Computed values

1. an N dangling bond (backed by two Si) with S in place of the N near the interface of Si3N4 on the polar faces of GaN, 2.5 Å into the amorphous Si3N4 from interface 2, the N face, (000-1), of GaN against Si3N4: HSE06 (remark: one site in one model) M_tot (spin) for charge state -2 0.00 Bohr magnetons, nearest-neighbour distance of the S atom (S–Si), q = -2 2.088 Å, intrinsic atomic orbital (IAO) partial charge of S in charge state -2 -0.42 e
2. Hf on Si's site near the interface of monoclinic HfO2(001) on amorphous SiO2, at a depth of 0.9 Å in amorphous SiO2 from interface 2, 4-fold coordinated by O: HSE06 (remark: one site in one model) M_tot (spin) for charge state -1 1 Bohr magnetons, nearest-neighbour distance of the Hf atom (Hf–O), q = -1 1.976 Å, intrinsic atomic orbital (IAO) partial charge of Hf in charge state -1 1.29 e, highest Hirshfeld atomic spin density, on Hf, q = -1 0.52 Bohr magnetons
3. Cl/1H-MoS2 (one Cl atom, free-standing monolayer, one top-side V_S), at the top of the permeation barrier: HSE06-D3(BJ) on r²SCAN+rVV10 geometries (remark: bonds of the sheet break open; new bonds form within the sheet; the guest pulls one of the sheet's atoms from its place) net magnetic moment 1 Bohr magnetons, largest counter-aligned local moment, magnitude within its PAW sphere 0.22 Bohr magnetons, max. local moment magnitude (PAW sphere) 1.04 Bohr magnetons, computed Γ-point band gap (80-atom sheet supercell) 1.10 eV
4. individual NO molecule on an unsupported graphene monolayer containing a single-ring six-vacancy cluster with 6 O_C substitutions on its rim, in its physisorption well on the way out: rev-vdW-DF2 on r²SCAN+rVV10 geometries net magnetic moment 1 Bohr magnetons
5. interstitial O near the interface of SiO2 on GaN(1-100), 0.7 Å into the amorphous SiO2 from interface 1, bonded to 2 Ga + 1 Si at charge +2, bonded to 1 Ga + 1 Si at charge -2: HSE06 (remark: one site in one model) M_tot (spin) for charge state -2 0.00 Bohr magnetons, nearest-neighbour distance of the O atom (O–Si), q = -2 1.587 Å, intrinsic atomic orbital (IAO) partial charge of O in charge state -2 -0.91 e
6. H at an interstitial site near the interface between (001)-oriented bixbyite In2O3 and an amorphous Al2O3 overlayer, 2.6 Å into the bixbyite In2O3 from interface 2, bonded to 1 O at charge +1, bonded to 1 Al + 1 In at charge -1: HSE06 (remark: one site in one model) M_tot (spin) for charge state 0 1 Bohr magnetons, intrinsic atomic orbital (IAO) partial charge of H in charge state 0 0.06 e, highest Hirshfeld atomic spin density, on H, q = 0 0.43 Bohr magnetons
7. one F atom on a free-standing trigonal-prismatic (1H) MoS2 monolayer with one missing S in each face at the closest possible spacing, at the top of the permeation barrier: HSE06-D3(BJ) on r²SCAN+rVV10 geometries (remark: bonds of the sheet break open) net magnetic moment 1 Bohr magnetons, largest counter-aligned local moment, magnitude within its PAW sphere 1.09 Bohr magnetons, max. local moment magnitude (PAW sphere) 1.26 Bohr magnetons, computed Γ-point band gap (79-atom sheet supercell) 1.46 eV
8. interstitial H near the interface of HfO2 on GaN(0001), 1.0 Å into the amorphous HfO2 from interface 1, the Ga face, (0001), of GaN against HfO2, bonded to 1 O at charge +1, bonded to 2 Hf at charge -1: HSE06 (remark: one site in one model; the H stays a proton, with its electrons on the stack's own atoms) M_tot (spin) for charge state 0 1 Bohr magnetons, nearest-neighbour distance of the H atom (H–O), q = 0 0.987 Å, intrinsic atomic orbital (IAO) partial charge of H in charge state 0 0.36 e, highest Hirshfeld atomic spin density, on Hf, q = 0 0.30 Bohr magnetons